Computed values

When Cs3Pr(PO4)2 (P-3m1) is calculated with r2SCAN meta-GGA (remark: 4f levels left out), the calculated bandgap is 5.26 eV. When Sr5CrN5 (C2/m) is calculated with HSE06 hybrid DFT, the calculated bandgap is 0.59 eV. When Fe2OF3 (Cm) is calculated with HSE06 hybrid DFT, the calculated min. direct gap is 1.60 eV. We ran r2SCAN meta-GGA on BaAu2Al (Pnma) and found that its barium 5d density of states at the Fermi energy per eV per barium atom is 0.55, its gold 5d density of states at the Fermi energy per eV per gold atom is 0.063 and its aluminum 3p density of states at the Fermi energy per eV per aluminum atom is 0.54.